RhNi2Al3 in C2/m, (001) surface, 18.7 Å film by DFT (PBE) (remark: doubtful: it includes the strain energy of another functional's geometry) => surface energy 1.47 J/m2
ordered Ga0.75Al0.25N in P-43m, cubic, neutral Ga-on-Al antisite, 32-site supercell, all Δμ = 0 relative to the elemental phases by DFT-LDA (remark: doubtful: it includes the strain energy of another functional's geometry) => formation energy 1.85 eV
Cd2HgZnS4 in Amm2, orthorhombic by Stillinger-Weber (force field) => shear modulus (Hill average) 32.84 GPa, Young's modulus (Hill average) 84.49 GPa, highest zone-centre vibration of the computed cell 422.4 cm⁻¹, energy of mixing from Cd3ZnS4 and Hg3ZnS4 in the Amm2 structure 0.797 meV/atom, Poisson's ratio (Hill average) 0.286, longitudinal speed of sound in a polycrystal 4.490 km/s
BN in P-6m2, sheet, 2 layers by DFT-LDA => hole mass (harmonic mean over directions) 1.329 m_e
(001) NaCl-type magnesium selenide surface, 8.2 Å thick by DFT-LDA => computed smallest direct gap 2.270 eV; vs expt.: bulk MgSe (zinc blende, F-43m): band gap 4.05 eV (300 K)
Ir4ZnAlB4 in C2/m, monoclinic by PET-OMat-S (machine-learned potential) (remark: doubtful: it relaxed to a cell whose proportions differ from the given one's by over 8%) => lowest optical phonon at the zone centre (negative if imaginary) 95.63 cm⁻¹
Ag2Bi2TeSCl4 in Amm2 by DFT (PBEsol) => formation energy -0.59 eV/atom
Zn2GaAl3O8 in R-3m, rhombohedral by PBE+D3 (remark: doubtful: it includes the strain energy of another functional's geometry) => formation energy -2.47 eV/atom
(0001) 4H-germanium surface in P6_3/mmc, hexagonal, 20.0 Å slab, dangling bonds saturated with H by DFT (PBE) => distance between the film's outermost nuclei other than H 17.36 Å, shortest distance between two atoms other than H 2.476 Å
MoSSe, As atom occupying a S lattice site in a sheet, 25% As-doped by revTPSS (remark: doubtful) => work function 5.25 eV
corundum-type gallium oxide, neutral vacant Ga site, cell size N_atoms = 40 by r2SCAN meta-GGA => mean outward shift of the defect site's first shell of neighbours 0.164 Å, largest shift of a host atom 0.303 Å
GaAl2As2Sb in P3m1, trigonal, neutral Sb-on-Ga antisite, cell size N_atoms = 24 by DFT (PBE) => computed gap between filled and empty levels 0.000 eV
BaTiO3 in Pm, neutral Ba vacancy, under -1% of biaxial strain in the (001) plane, 30-atom cell by DFT (PBEsol) (remark: doubtful: the moment doesn't fit the electron count, so bands are partly filled on this k-mesh) => computed widest gap near the Fermi level 1.900 eV, computed gap between filled and empty levels 0.000 eV; vs expt.: BaTiO3 (P4mm): band gap 3.2 eV (undoped)
Cu2SeBr in R3m, Cl substituting for Br, 14.3% Cl by r2SCAN meta-GGA => lattice constant a 3.875 Å, lattice constant c 19.71 Å, mean distance from the doped site to its 4 nearest neighbours 2.402 Å, change in volume per atom -1.013 %
AlPO4 in P21, (001) surface, 9.0 Å film by DFT (PBE) => electron affinity 3.99 eV
InGaSSe in R3m, rhombohedral, 2D sheet, number of layers: 2 by PBE+D3(BJ) => cleavage energy 0.31 J/m2